First-principles data

optB88-vdW on rev-vdW-DF2 geometries predicts that an ordered monolayer of the carboxylic acid C7H5F9O2 (R-COOH → RCOO* + ½ H2, R = 1H,1H,2H,2H-perfluorohexyl) on bare Ir(111) (remark: this kind of calculation missed its lab check) has a grafting density giving the lowest per-molecule energy (of 2.24, 2.62 and 3.14) of 3.14 molecules/nm².